At the LDA level, chalcopyrite MgGeAs2 (remark: doubtful: it includes the strain energy of another functional's geometry) shows a formation energy per atom of -0.2 eV atom⁻¹. At the PET-MAD-S 1.6+D3(BJ) (machine-learned potential) level, As2OSeS (P1, No. 1) (-1.6% biaxial strain in the (010) plane) (remark: without LO-TO splitting) shows a highest Γ-point phonon frequency of 701 cm-1. At the PBEsol level, RbHS (Cmcm) (-1% biaxial strain in the (001) plane) shows a ΔE vs. the undeformed cell of 0.349 meV atom⁻¹ and a mean in-plane stress (negative in compression) of -0.228 GPa. According to HSE06, Ba2ZnSn (Fm-3m, No. 225) (remark: doubtful: the gap is so narrow that the bands may be crossed or inverted) has a theoretical Eg of 0.1 eV. According to N12, CaMgTl2Br3Cl3 (P1, No. 1) (remark: doubtful: it includes the strain energy of another functional's geometry) has a formation energy per atom of -1.5 eV atom⁻¹. At the r2SCAN level, Bi2InSbTe6 (Cm) shows a theoretical lowest direct bandgap of 0.766 eV. At the PBEsol level, Ti4PAsBiSb (P2/m, No. 10) shows a volume of 19 Å³ per atom. At the WC level, BaPbSn2F8 (Imm2, No. 44) (remark: doubtful: it includes the strain energy of another functional's geometry) shows a formation energy per atom of -2.6 eV atom⁻¹.